CeUCl6 (space group P-6) was studied in HSE06 hybrid DFT, where its calculated smallest direct gap equals 2.59 eV.

Within r2SCAN+U, LiVSi2O6 clinopyroxene (space group C2/c) is found to have a net magnetization of 0.00 Bohr magnetons per atom.